First-principles data

Formula, Space group, System, Theory, Remark, Result
ordered MoPtSe2.5Te1.5, P3m1, -, rVV10, -, shear modulus (VRH average) 22.99 GPa; aggregate Young's modulus Y (VRH) 58.76 GPa; single-crystal elastic constant C11 115.5 GPa; single-crystal elastic constant C12 33.60 GPa; single-crystal elastic constant C13 30.94 GPa; single-crystal elastic constant C33 38.08 GPa
Ag2ZnGeSe3Te, Cm, -, PET-OMat-S (machine-learned potential), -, shear modulus (VRH average) 16.14 GPa; aggregate Young's modulus Y (VRH) 43.33 GPa; isotropic Poisson ratio (VRH) 0.343; longitudinal sound velocity v_l (polycrystalline) 3.502 km/s; transverse elastic wave velocity in the polycrystal 1.714 km/s; θ_D from the mean sound velocity 190.7 K
V3Cr3Ge2, R32, -, PET-OMat-S (machine-learned potential), -, shear modulus (VRH average) 107.1 GPa; aggregate Young's modulus Y (VRH) 273.3 GPa; single-crystal elastic constant C11 345.5 GPa; single-crystal elastic constant C12 132.1 GPa; single-crystal elastic constant C13 130.6 GPa; single-crystal elastic constant C33 348.2 GPa
Cr3W6Mo2, C2/m, -, PET-OMat-S (machine-learned potential), -, shear modulus (VRH average) 121.9 GPa; aggregate Young's modulus Y (VRH) 316.3 GPa; isotropic Poisson ratio (VRH) 0.298; longitudinal sound velocity v_l (polycrystalline) 5.383 km/s; transverse elastic wave velocity in the polycrystal 2.888 km/s; θ_D from the mean sound velocity 389.4 K
W2ZrS5Te, Cm, -, PET-MAD-S 1.6+D3(BJ) (machine-learned potential), -, shear modulus (VRH average) 22.27 GPa; aggregate Young's modulus Y (VRH) 56.38 GPa; isotropic Poisson ratio (VRH) 0.266
Ru3AlCo3, R3m, -, PET-OMat-S (machine-learned potential), not the ground state, shear modulus (VRH average) 105.6 GPa; aggregate Young's modulus Y (VRH) 270.3 GPa; single-crystal elastic constant C11 372.9 GPa; single-crystal elastic constant C12 131.3 GPa; single-crystal elastic constant C13 109.9 GPa; single-crystal elastic constant C33 394.8 GPa
Sn2TeS6, P-31m, -, rev-vdW-DF2, -, shear modulus (VRH average) 18.44 GPa; aggregate Young's modulus Y (VRH) 46.47 GPa; single-crystal elastic constant C11 103.4 GPa; single-crystal elastic constant C12 34.10 GPa; single-crystal elastic constant C13 13.37 GPa
Ba2SrCl6, P-62m, -, SevenNet-l3i5 (machine-learned potential), -, shear modulus (VRH average) 13.69 GPa; aggregate Young's modulus Y (VRH) 36.21 GPa; single-crystal elastic constant C11 53.84 GPa; single-crystal elastic constant C12 30.17 GPa; single-crystal elastic constant C13 22.89 GPa; single-crystal elastic constant C33 48.21 GPa
LiAlS2, I-42d, -, vdW-DF3-opt1, -, shear modulus (VRH average) 22.27 GPa; aggregate Young's modulus Y (VRH) 58.05 GPa; single-crystal elastic constant C11 69.25 GPa; single-crystal elastic constant C12 32.27 GPa; single-crystal elastic constant C13 43.89 GPa
Fe7Sn7F34, C2/m, -, MACE-MPA-0 (machine-learned potential), not the ground state, shear modulus (VRH average) 15.98 GPa; aggregate Young's modulus Y (VRH) 43.12 GPa; isotropic Poisson ratio (VRH) 0.349; longitudinal sound velocity v_l (polycrystalline) 4.038 km/s; transverse elastic wave velocity in the polycrystal 1.944 km/s; θ_D from the mean sound velocity 262.2 K
ScSCl, Pmmn, -, optPBE-vdW, -, shear modulus (VRH average) 20.54 GPa; aggregate Young's modulus Y (VRH) 50.23 GPa; isotropic Poisson ratio (VRH) 0.223
Mo3IrN, Pm-3m, in the unit cell of Cr3IrN, PET-OMat-S (machine-learned potential), -, shear modulus (VRH average) 279.5 GPa; aggregate Young's modulus Y (VRH) 738.6 GPa; single-crystal elastic constant C11 1206 GPa; single-crystal elastic constant C12 430.5 GPa; single-crystal elastic constant C44 224.0 GPa; isotropic Poisson ratio (VRH) 0.321
In4PSb3, I222, -, PET-OMat-S (machine-learned potential), -, shear modulus (VRH average) 21.32 GPa; aggregate Young's modulus Y (VRH) 56.09 GPa; isotropic Poisson ratio (VRH) 0.315; longitudinal sound velocity v_l (polycrystalline) 3.436 km/s; transverse elastic wave velocity in the polycrystal 1.785 km/s; θ_D from the mean sound velocity 199.4 K
Cs2NiBr5, P4/mmm, -, DFT-HSE06, -, shear modulus (VRH average) 5.92 GPa; aggregate Young's modulus Y (VRH) 14.84 GPa; highest Γ-point phonon frequency of the simulation cell 273.0 cm-1; highest spin moment of any atom 1.137 μ_B; isotropic Poisson ratio (VRH) 0.253; longitudinal sound velocity v_l (polycrystalline) 2.142 km/s
ordered LuAs0.25P0.75, Pm-3m, -, DFT-PBEsol, -, shear modulus (VRH average) 67.83 GPa; aggregate Young's modulus Y (VRH) 163.5 GPa; single-crystal elastic constant C11 231.5 GPa; single-crystal elastic constant C12 22.79 GPa; single-crystal elastic constant C44 50.49 GPa; isotropic Poisson ratio (VRH) 0.205
FeGaAl, I4mm, -, DFT-PBEsol, -, shear modulus (VRH average) 99.62 GPa; aggregate Young's modulus Y (VRH) 247.3 GPa; single-crystal elastic constant C11 252.5 GPa; single-crystal elastic constant C12 117.7 GPa; single-crystal elastic constant C13 118.0 GPa; single-crystal elastic constant C33 224.5 GPa
Ni8Sn3, C2/m, -, SevenNet-0 (machine-learned potential), -, shear modulus (VRH average) 33.40 GPa; aggregate Young's modulus Y (VRH) 93.59 GPa; isotropic Poisson ratio (VRH) 0.401; longitudinal sound velocity v_l (polycrystalline) 4.631 km/s; transverse elastic wave velocity in the polycrystal 1.882 km/s; θ_D from the mean sound velocity 268.3 K
CsNaZn3O4, Cm, -, MACE-MPA-0 (machine-learned potential), -, shear modulus (VRH average) 32.25 GPa; aggregate Young's modulus Y (VRH) 83.77 GPa; isotropic Poisson ratio (VRH) 0.299; longitudinal sound velocity v_l (polycrystalline) 4.688 km/s; transverse elastic wave velocity in the polycrystal 2.510 km/s; θ_D from the mean sound velocity 338.4 K
C8H12Se4, P-1, -, rVV10, -, shear modulus (VRH average) 3.45 GPa; aggregate Young's modulus Y (VRH) 9.42 GPa; isotropic Poisson ratio (VRH) 0.367
Ti3NbCN3, Amm2, -, PET-OMat-S (machine-learned potential), -, shear modulus (VRH average) 158.6 GPa; aggregate Young's modulus Y (VRH) 396.5 GPa; isotropic Poisson ratio (VRH) 0.250; longitudinal sound velocity v_l (polycrystalline) 8.941 km/s; transverse elastic wave velocity in the polycrystal 5.163 km/s; θ_D from the mean sound velocity 788.6 K
WAlGe, I4mm, -, PET-OMat-S (machine-learned potential), -, shear modulus (VRH average) 79.25 GPa; aggregate Young's modulus Y (VRH) 203.7 GPa; single-crystal elastic constant C11 203.2 GPa; single-crystal elastic constant C12 177.3 GPa; single-crystal elastic constant C13 92.06 GPa; single-crystal elastic constant C33 293.0 GPa
NaNbS2, P-6m2, -, vdW-DF-C09, -, shear modulus (VRH average) 49.24 GPa; aggregate Young's modulus Y (VRH) 123.8 GPa; single-crystal elastic constant C11 171.3 GPa; single-crystal elastic constant C12 53.32 GPa; single-crystal elastic constant C13 39.49 GPa
Nb3MoRu2, P4/mmm, -, SevenNet-0 (machine-learned potential), -, shear modulus (VRH average) 26.28 GPa; aggregate Young's modulus Y (VRH) 75.44 GPa; single-crystal elastic constant C11 217.7 GPa; single-crystal elastic constant C12 185.2 GPa; single-crystal elastic constant C13 185.9 GPa; single-crystal elastic constant C33 208.4 GPa
RbIn3I4, Cmmm, -, DFT-PBEsol, -, shear modulus (VRH average) 6.22 GPa; aggregate Young's modulus Y (VRH) 16.54 GPa; isotropic Poisson ratio (VRH) 0.329; longitudinal sound velocity v_l (polycrystalline) 2.288 km/s; transverse elastic wave velocity in the polycrystal 1.156 km/s